[r2SCAN-L] Al3NbPt12 (P4/mmm, tetragonal), neutral aluminum vacancy (site 2 of 2), 32-atom supercell, elemental reference states (remark: doubtful: it includes the strain energy of another functional's geometry): defect formation energy = 2.93 eV
[rev-vdW-DF2] ordered MoS0.5Se0.25Te1.25 (P3m1, trigonal), neutral molybdenum vacancy (site 3 of 4), 36-atom supercell, elemental reference states: defect formation energy = 3.71 eV
[r2SCAN+SOC] Ni4PdV (F-43m, cubic), neutral nitrogen interstitial defect, 24-atom supercell, elemental reference states (remark: doubtful: it includes the strain energy of another functional's geometry): defect formation energy = 0.90 eV
[DFT (PBEsol)] P2YZr (R-3m, rhombohedral), neutral native phosphorus interstitial, 28-atom supercell, elemental reference states: defect formation energy = 3.19 eV
[HSE06 hybrid DFT] Au2BaGa2 (P4/nmm, tetragonal), neutral barium vacancy, 40-atom supercell, elemental reference states (remark: doubtful: it includes the strain energy of another functional's geometry): defect formation energy = 3.18 eV
[PET-MAD-S 1.6 (machine-learned potential)] Zr2Ta2WC5 (C2/m), neutral H interstitial, 30-atom cell, from the pure elements: defect formation energy = 1.45 eV
[HSE06 hybrid DFT] Cd2F5K (Immm, orthorhombic), neutral fluorine vacancy (3-fold site), 32-atom supercell, elemental reference states (remark: doubtful: it includes the strain energy of another functional's geometry): defect formation energy = 5.08 eV
[r2SCAN+rVV10] Ga2NiSc6 (P-62m, hexagonal), neutral scandium vacancy (14-fold site), 27-atom supercell, elemental reference states: defect formation energy = 2.46 eV